First-principles data

| Crystal | Symmetry | System | Theory | Remark | Result |
|---|---|---|---|---|---|
| diamond-cubic Ge | Fd-3m | Hg on Ge's site, at the measured lattice, charge 0, spin 1, about C3v symmetry, nucleus: Ge with 4 Ge at 2.44 to 2.45 Å, 6.24 Å from the atom with the most spin, mean of 3 alike | PBEsol on HSE06 geometries | the ground state is unsure; probably depends on the cell's size; sensitive to the k-mesh; the isotropic part lacks core polarization | ⁷³Ge isotropic HF parameter a -1.27 MHz; ⁷³Ge anisotropic hf coupling A$_{aniso}$ (A∥ = A$_{iso}$ + 2A_aniso) -0.55 MHz |
| initially bare Mo(110), then modified (added H: 7.2 per nm²) | - | recoil ejection of MoH from the surface, kick along the outward normal to the group MoH as a whole with ligands that it shared with its neighbours, which has 10 Mo-Mo, 1 Mo-H and 2 H-Mo bonds to the surface and whose Mo lies 1.11 Å below the highest atom, 0.84 nm² cell at 0 K, one trajectory after a recoil of 8.089 eV, the departing fragment being the kicked atoms with any ligands that hung on them, less any that have broken away | r2SCAN molecular dynamics | - | surface-normal kinetic energy of the escaping fragment at 145.93 fs 0.68 eV; surface-normal kinetic energy of the escaping fragment at 196.18 fs 0.37 eV |